Computed values

r²SCAN predicts that YFe4Ge2 (space group P42/mnm, tetragonal) has a formation enthalpy of -0.27 eV atom⁻¹.

r2SCAN+U predicts that Li2VF6 (space group P42/mnm, tetragonal) has a formation enthalpy of -3.15 eV atom⁻¹.

r2SCAN+U predicts that Na8Ti5O14 (space group P-1, triclinic) has a density of 3.41 g/cm3 and an energy relative to competing phases of -7 meV/atom.

HSE predicts that Cr3BO6 (space group Pnma, orthorhombic) has a computed lowest direct bandgap of 4.26 eV.

HSE predicts that Fe2WO6 (space group P42/mnm) has a B (HSE06) of 215 GPa, a modulus of rigidity from HSE06 of 105 GPa and a Young's modulus E from the HSE06 hybrid functional of 271 GPa.

r2SCAN+rVV10 predicts that LiScSe2 (space group R-3m, rhombohedral) has a G of 34.7 GPa and a Young's modulus of 85 GPa.

AFQMC on cohesion (against r2SCAN) predicts that MgZnS2 (space group P-4m2) has an AFQMC correction to the cohesive energy of -0.01 eV atom⁻¹.

r²SCAN predicts that Ti3Mn2Ag (space group P4/mmm, tetragonal) has a total magnetic moment per atom of 0.00 μ_B/atom.

r²SCAN gives In3Se2S2 (space group C2/m, monoclinic) a formation enthalpy of -0.67 eV atom⁻¹.

r²SCAN predicts that Rb3AuSn4 (space group Pmmn, orthorhombic) has a formation enthalpy of -0.39 eV atom⁻¹.

r2SCAN+rVV10 gives Ge3Se4 (space group C2/m) a density of 5.60 g/cm3, an energy relative to competing phases of 107 meV/atom, a cohesive energy per atom of 3.45 eV atom⁻¹ and a N(EF) of 0.32 per eV per atom.

PBEsol-1/2 on S 3p gives Sc3InS6 (space group R3, rhombohedral) (shells: S 3p) an Eg^dir − Eg (PBEsol-1/2, S 3p) of 0.24 eV.

PBEsol+DMFT at 600 K with J = 0.2 eV and a fixed double counting, paramagnetic predicts that Ti2VIn (space group Fm-3m, cubic) (j: 0.2, double counting: fixed, bands: pbesol, kelvin: 600) has an energy gap from paramagnetic DMFT of 0.0 eV, a DMFT mass enhancement 1/Z of 1.28, a linear specific-heat coefficient γ (DMFT, per f.u.) of 18.6 mJ/(mol K²), a largest long-lived local moment of the paramagnet along a single axis from dynamical mean-field theory of 0.38 μ_B and a highest DMFT-calculated instantaneous local moment along the quantization axis of 1.62 μ_B.

r2SCAN+rVV10 gives a (110) slab of HgBiSb (space group C2/m, monoclinic) an E_surf of 0.37 J/m^2.

r²SCAN gives Fe7Ni5 (space group Cmmm, orthorhombic) a G of 63 GPa and a Young's modulus of 171 GPa.

r2SCANh predicts that Ca2NbO4 (space group Pbam) has a computed energy gap of 1.63 eV.

r2SCAN+rVV10 gives a (301) slab of SbAsS3 (space group Pnma, orthorhombic) an E_surf of 0.28 J/m^2.

r²SCAN gives Ba2Mg(BO3)2 (space group R-3m, rhombohedral) a bulk modulus B0 of 99 GPa.

r²SCAN gives a (10-2) slab of Na2CrF4 (space group P21/c, monoclinic) an E_surf of 0.27 J/m^2.

r²SCAN predicts that YCo4B (space group P6/mmm, hexagonal) has a density of 7.54 g/cm3, an energy relative to competing phases of 57 meV/atom, a cohesive energy per atom of 5.08 eV atom⁻¹ and a N(EF) of 0.57 per eV per atom.

OFR2 predicts that CoRuGa (space group P63/mmc, hexagonal) has a formation enthalpy of 0.03 eV atom⁻¹.

r²SCAN gives CoTi4S8 (space group C2/m, monoclinic) (remark: the magnetic order is undecided) a maximum atomic magnetic moment μ_max of 1.82 μ_B, a magnetisation μ0M of 0.07 T, an unsigned degree of spin polarisation at EF of 30 % and an energy advantage of parallel spin alignment over the best alternative arrangement of 7 meV per magnetic atom.

r2SCAN+DMFT at 600 K gives Th2S3-type dititanium trioxide a fraction of states at the poorer edge of the gap from a single magnetic species in dynamical mean-field theory of 0.00 %.

diffusion Monte Carlo on cohesion (with LDA's fixed nodes, against r2SCAN) gives akimotoite (magnesium metasilicate) a diffusion Monte Carlo correction to the cohesive energy of 0.00 eV atom⁻¹.

r²SCAN predicts that Mn3Co3Ga2 (space group Pmmm) has a G of 58 GPa and a Young's modulus of 146 GPa.

r²SCAN predicts that face-centered cubic nickel (NM calculation) has a density of 9.40 g/cm3, a cohesive energy per atom of 4.51 eV atom⁻¹ and a N(EF) of 3.419 per eV per atom. In the lab, Ni (Fm-3m) shows a cohesive energy of 4.46 eV per atom (sublimation energy). In the lab, Ni (fcc, Fm-3m) shows a density of 8.9 g/cm³ (298 K).

r2SCAN+rVV10 gives the (10-2) surface of Pb2TiO(SeO3)2ClF (space group P21) an E_surf of 0.46 J/m^2.

r2SCAN+DMFT at 600 K with a fixed double counting gives Ti2Co3Pt3 (space group Pmmm, orthorhombic) a share of the density of states projected onto magnetic ions at the poorer gap edge in dynamical mean-field theory (0 if there is no gap or a wide band sets it) of 0.00 %.

GW (G₀W₀@HSE06) predicts that rubidium ditungstate (space group C2/c, monoclinic) (start: HSE06) has a computed energy gap of 7.89 eV.

r²SCAN predicts that Sc5AlSe4 (space group I4/m, tetragonal) has a formation enthalpy of -1.50 eV atom⁻¹.

r²SCAN predicts that Sr4CoSbO8 (space group Cmmm, orthorhombic) (NM calculation) has a cell volume per atom of 13.5 Å³ per atom.

r²SCAN predicts that LiPtH3 (space group Pm-3m, cubic) has a formation enthalpy of -0.37 eV atom⁻¹.